| compound | symmetry | case | functional | result |
|---|---|---|---|---|
| Li2TaNbO6 | C2 | +1.5% uniaxial strain along [010], other dimensions held | WC | energy relative to the unstrained cell 1.734 meV/atom; uniaxial stress, positive in tension 3.132 GPa |
| ordered W0.5Mo0.5STe | P-6m2, No. 187 | -1% uniaxial strain along [0001] | PBE+D3(BJ) | lowest optical phonon at the zone centre (negative if imaginary) 37.87 cm⁻¹ |